Measurements on Ni3Si (Pm-3m) find a formation enthalpy of -149 kJ/mol (298 K). Calculations on Ni3Si (Pm-3m) with OFR2 yield a formation energy of -0.46 eV/atom.